[r²SCAN] YCu₄Zn₂ (I4/mmm, #139): density ρ = 7.787 g/cc, ⟨d_NN⟩ = 2.493 angstrom, cell length a = 6.394 angstrom, lattice parameter c = 4.943 angstrom, avg. NN distance at the Zn site (10 neighbors) = 2.601 angstrom
[r²SCAN] RePd₂PtO₆ (Cmmm, #65): density ρ = 10.10 g/cc, ⟨d_NN⟩ = 2.013 angstrom, cell length a = 6.855 angstrom, lattice parameter c = 3.204 angstrom
[r²SCAN] Te (R3̄, #148): density ρ = 5.747 g/cc, ⟨d_NN⟩ = 2.841 angstrom, cell length a = 12.29 angstrom, lattice parameter c = 5.074 angstrom, minimum nearest-neighbour distance for Te = 2.841 angstrom [expt.: Te (amorphous): density 6 g/cm³ (293 K)]
[HSE06] Pb2AlTaO6 (Fm-3m), -3% biaxial strain in the (001) plane: density ρ = 10.19 g/cc, ⟨d_NN⟩ = 2.061 angstrom, shortest O–neighbor distance in the first coordination shell = 1.850 angstrom, d_max from O to its first coordination shell = 2.033 angstrom, strain along the (001) plane normal = 3.330 %
[HSE06] cubic Hf3N4 (I-43d), -1.5% uniaxial strain along [110]: density ρ = 13.18 g/cc, ⟨d_NN⟩ = 2.186 angstrom, shortest Hf–neighbor distance in the first coordination shell = 2.186 angstrom, d_max from Hf to its first coordination shell = 2.469 angstrom, mean ε_trans = 0.419 % [expt.: unstrained Hf3N4 (cubic (c-Hf3N4), I-43d): density 13.06 g/cm³]
[r²SCAN] CuInSn (P6₃mc, #186): density ρ = 7.618 g/cc, ⟨d_NN⟩ = 2.692 angstrom, cell length a = 4.372 angstrom, lattice parameter c = 7.823 angstrom, avg. NN distance at the Cu site (7 neighbors) = 2.722 angstrom
[r²SCAN] HfRhBi (F4̄3m, #216): density ρ = 12.55 g/cc, ⟨d_NN⟩ = 2.762 angstrom, cell length a = 6.379 angstrom, avg. NN distance at the Bi site (4 neighbors) = 2.762 angstrom
[r²SCAN] Ti₄CrC₄ (I4/m, #87): density ρ = 4.889 g/cc, ⟨d_NN⟩ = 2.058 angstrom, cell length a = 6.770 angstrom, lattice parameter c = 4.320 angstrom, avg. NN distance at the Cr site (4 neighbors) = 2.123 angstrom
[r²SCAN] CaMg₄Ge₃ (P4/mmm, #123): density ρ = 3.378 g/cc, ⟨d_NN⟩ = 2.745 angstrom, cell length a = 4.465 angstrom, lattice parameter c = 8.760 angstrom, avg. NN distance at the Ca site (16 neighbors) = 3.478 angstrom
[r²SCAN+D3(BJ)] ScLuTe₃ (Cmc2₁, #36): density ρ = 6.283 g/cc, ⟨d_NN⟩ = 2.892 angstrom, cell length a = 4.210 angstrom, unit cell dimension b = 20.83 angstrom, lattice parameter c = 7.268 angstrom, avg. NN distance at the Lu site (4 neighbors) = 2.954 angstrom
[GGA-PBEsol] Er₃InO (Pm3̄m, #221): density ρ = 9.925 g/cc, ⟨d_NN⟩ = 2.561 angstrom, cell length a = 4.730 angstrom, avg. NN distance at the Er site (2 neighbors) = 2.365 angstrom
[r²SCAN] ordered Sn₀.₅Si₂.₅N₄ (Pm, #6): density ρ = 3.896 g/cc, ⟨d_NN⟩ = 1.748 angstrom, cell length a = 7.718 angstrom, unit cell dimension b = 2.985 angstrom, lattice parameter c = 7.854 angstrom, lattice parameter β (conventional cell) = 119.0 °
[HSE06] ordered Mg₀.₆Zn₀.₄S (R3̄m, #166): density ρ = 3.541 g/cc, ⟨d_NN⟩ = 2.565 angstrom, cell length a = 3.644 angstrom, lattice parameter c = 44.53 angstrom, avg. NN distance at the S site (6 neighbors) = 2.575 angstrom
[r²SCAN] NiPdAu₂Sb₈ (I4/mmm, #139): density ρ = 8.579 g/cc, ⟨d_NN⟩ = 2.819 angstrom, cell length a = 6.642 angstrom, lattice parameter c = 13.45 angstrom, avg. NN distance at the Sb site (10 neighbors) = 3.157 angstrom
[r²SCAN] Cs2KInCl4 (P2/m): density ρ = 3.146 g/cc, ⟨d_NN⟩ = 3.267 angstrom, cell length a = 8.163 angstrom, unit cell dimension b = 4.707 angstrom, lattice parameter c = 8.174 angstrom, lattice parameter β (conventional cell) = 109.3 °
[r²SCAN] KNaAu2S2 (Amm2): density ρ = 5.623 g/cc, ⟨d_NN⟩ = 2.563 angstrom, cell length a = 6.580 angstrom, unit cell dimension b = 6.004 angstrom, lattice parameter c = 7.776 angstrom, avg. NN distance at the S site (2 neighbors) = 2.320 angstrom
[GGA-PBEsol] ErWO4 (Cmmm): density ρ = 8.940 g/cc, ⟨d_NN⟩ = 1.987 angstrom, avg. NN distance at the Er site (6 neighbors) = 2.242 angstrom
[r²SCAN] Sc₂CAs (P6₃/mmc, #194): density ρ = 4.508 g/cc, ⟨d_NN⟩ = 2.440 angstrom, cell length a = 3.385 angstrom, lattice parameter c = 13.13 angstrom, avg. NN distance at the Sc site (3 neighbors) = 2.308 angstrom
[r²SCAN] La₃YLu₂Sb₃Bi₃ (Cm, #8): density ρ = 7.815 g/cc, ⟨d_NN⟩ = 3.144 angstrom, cell length a = 7.845 angstrom, unit cell dimension b = 13.59 angstrom, lattice parameter c = 7.818 angstrom, lattice parameter β (conventional cell) = 109.5 °
[r²SCAN] Rb2AlGaSiGe (Cm): density ρ = 3.385 g/cc, ⟨d_NN⟩ = 2.885 angstrom, cell length a = 24.35 angstrom, unit cell dimension b = 4.241 angstrom, lattice parameter c = 7.341 angstrom, lattice parameter β (conventional cell) = 107.5 °
[r²SCAN] Nb₂CuAl (I4/mmm, #139): density ρ = 7.300 g/cc, ⟨d_NN⟩ = 2.793 angstrom, cell length a = 3.950 angstrom, lattice parameter c = 8.059 angstrom, avg. NN distance at the Nb site (12 neighbors) = 2.812 angstrom
[r²SCAN] NbTiMo₂ (F4̄3m, #216): density ρ = 8.531 g/cc, ⟨d_NN⟩ = 2.760 angstrom, cell length a = 6.374 angstrom, avg. NN distance at the Ti site (8 neighbors) = 2.760 angstrom
[r²SCAN+rVV10] Sn2S2SeTe (P3m1): density ρ = 5.386 g/cc, ⟨d_NN⟩ = 2.692 angstrom, cell length a = 3.803 angstrom, lattice parameter c = 12.50 angstrom, avg. NN distance at the Sn site (6 neighbors) = 2.708 angstrom
[r²SCAN] ZrV₅Ga₂N₂ (Amm2, #38): density ρ = 6.776 g/cc, ⟨d_NN⟩ = 2.144 angstrom, cell length a = 8.313 angstrom, unit cell dimension b = 2.977 angstrom, lattice parameter c = 10.17 angstrom, average distance between Zr and its 2 nearest neighbours = 2.235 angstrom
[r²SCAN] HfCo₂Cu (P4/mmm, #123): density ρ = 11.65 g/cc, ⟨d_NN⟩ = 2.593 angstrom, cell length a = 3.829 angstrom, lattice parameter c = 3.499 angstrom, avg. NN distance at the Co site (12 neighbors) = 2.631 angstrom
[r²SCAN] TiOsGa₂ (F4̄3m, #216): density ρ = 10.78 g/cc, ⟨d_NN⟩ = 2.663 angstrom, cell length a = 6.150 angstrom, avg. NN distance at the Ga site (8 neighbors) = 2.663 angstrom
[r²SCAN] Sc₄P₃Se (Pm3̄m, #221): density ρ = 3.825 g/cc, ⟨d_NN⟩ = 2.672 angstrom, cell length a = 5.345 angstrom, avg. NN distance at the P site (6 neighbors) = 2.672 angstrom
[r²SCAN] FrScS2 (P63/mmc): density ρ = 5.158 g/cc, ⟨d_NN⟩ = 2.854 angstrom, cell length a = 3.906 angstrom, lattice parameter c = 16.18 angstrom, avg. NN distance at the S site (3 neighbors) = 2.639 angstrom
[r²SCAN] ordered PbS₀.₄Te₀.₆ (C2/m, #12): density ρ = 7.857 g/cc, ⟨d_NN⟩ = 3.113 angstrom, cell length a = 7.728 angstrom, unit cell dimension b = 4.461 angstrom, lattice parameter c = 18.36 angstrom, lattice parameter β (conventional cell) = 98.06 °
[HSE06] Ca₃Nb₂O₈ (R3̄m, #166): density ρ = 3.824 g/cc, ⟨d_NN⟩ = 1.937 angstrom, cell length a = 5.921 angstrom, lattice parameter c = 18.62 angstrom, first-shell ⟨d⟩ at the Ca site = 2.367 angstrom [expt.: Ca3Nb2O8 (phase not stated): density 4.23 g/cm³]
[r²SCAN] TiW2Nb3C3 (R3): density ρ = 10.15 g/cc, ⟨d_NN⟩ = 2.138 angstrom, cell length a = 5.336 angstrom, lattice parameter c = 14.54 angstrom, avg. NN distance at the W site (3 neighbors) = 2.117 angstrom
[r²SCAN] Cu₉SnRh₂ (Immm, #71): density ρ = 9.754 g/cc, ⟨d_NN⟩ = 2.541 angstrom, cell length a = 3.795 angstrom, unit cell dimension b = 7.363 angstrom, lattice parameter c = 10.92 angstrom, average distance between Sn and its 12 nearest neighbours = 2.667 angstrom